{"compound": "the reaction RhO(acac)* → Rh(acac)* + O* on Rh(111)", "system": "acac: acetylacetonate", "method": "harmonic transition-state theory on r²SCAN+rVV10//rev-vdW-DF2", "remark": "the same calculation in rev-vdW-DF2 missed its lab check on barriers; the slab's lower magnetic state isn't used", "log10 of the forward rate constant in s⁻¹ (200 °C)": 7.6, "log10 of the forward rate constant in s⁻¹ (300 °C)": 8.6, "log10 of the forward rate constant in s⁻¹ (400 °C)": 9.3, "log10 of the backward rate constant in s⁻¹ (300 °C, per site at unit coverages)": 10.8}
{"compound": "bare Ru(0001)", "system": "reaction MoO2Cl2 → MoOCl2* + O* at a full inhibitor layer of butanethiol (bound by BuSH → C4H9S* + ½ H2; 5.7 per nm²), 1.57 nm² cell", "method": "r²SCAN+rVV10", "remark": "not checked against measurements; the inhibitors move aside, over an unknown barrier; the top may be a constrained point on the way into the layer", "transition-state energy (relative to the separated reactants) [eV]": 1.06, "shift of the transition-state energy by the inhibitor (inhibited less uninhibited surface, each at its best site) [eV]": 4.12}
{"compound": "bixbyite diindium trioxide", "space_group": "Ia-3, #206", "system": "F–H defect pair (F_i–H_i), charge 0, C1 symmetry, atom: the defect's H, with 1 O as neighbours", "method": "DFT (r2SCAN)", "distance H···O (to the nearest acceptor that the O-H faces) [Å]": 1.91, "distance O···O (to the nearest acceptor that the O-H faces) [Å]": 2.64, "angle O-H···O (to the nearest acceptor that the O-H faces) [degrees]": 129}
{"compound": "ruthenium monoaluminide (RuAl)", "space_group": "Pm-3m, #221", "system": "Al-terminated (100) surface, unreconstructed surface", "method": "DFT (PBEsol)", "remark": "not checked against measurements", "surface energy (chemical potentials midway between the pure elements' limits) [J/m2]": 1.38}
{"compound": "gaseous GaCl(OMe)", "system": "name: chloro(methoxo)gallium", "method": "ωB97M-V without VV10//ωB97X-D3(BJ)", "remark": "not checked against measurements", "mean static electronic polarizability [Å³]": 9.81}
{"compound": "interstitial carbon at the coincidence boundary between RuAl(110) and the N-terminated TiN(111) surface", "system": "one impurity atom per 1.64 nm², near-coincidence match of 13:21 surface cells, in-plane rotation 11.3°, misfit accommodated by straining TiN 1.7% and -1.2%", "method": "DFT (r2SCAN)", "remark": "not checked against measurements; an idealized interface, with no sites tried inside the TiN; the host has moments that may be an artifact", "free-surface segregation energy from an interstitial site in bulk RuAl (negative if bound) (solute on the RuAl fracture surface) [eV]": -1.04}
{"compound": "amorphous Ga-Zn oxide (Ga:Zn = 5:1)", "system": "Ga atom (neighbours O at 1.81, 1.87, 1.90 and 1.92 Å; nearest metal Ga at 3.08 Å; 4.01 Å from the defect) at an O vacancy (charge +1; the missing O was bonded to 3 Ga; nearest metals Ga at 1.8 Å, Ga at 1.9 Å, Ga at 2.9 Å, Zn at 3.7 Å and Ga at 3.7 Å)", "method": "DFT (r2SCAN)", "remark": "not checked against measurements; a learned potential made the glass; this method's Ga and In couplings were 30 to 70% too small in two measured radicals; the isotropic part lacks core polarization; this form is never the stable one in HSE06", "isotropic ⁶⁹Ga hyperfine coupling [MHz]": 247, "principal ⁶⁹Ga hyperfine value (smallest in size) [MHz]": 241, "principal ⁶⁹Ga hyperfine value (middle in size) [MHz]": 241, "principal ⁶⁹Ga hyperfine value (largest in size) [MHz]": 260}
{"compound": "isolated neutral Al–Pb diatomic system", "system": "lowest-energy state found, zero impact parameter, as a function of c.m. collision energy", "method": "scalar-relativistic r²SCAN", "remark": "not checked against measurements; lacks spin-orbit coupling, which matters here", "distance of closest approach (at 1 eV) [Å]": 1.983, "distance of closest approach (at 3 eV) [Å]": 1.853, "distance of closest approach (at 10 eV) [Å]": 1.622, "distance of closest approach (at 30 eV) [Å]": 1.358, "distance of closest approach (at 100 eV) [Å]": 1.068}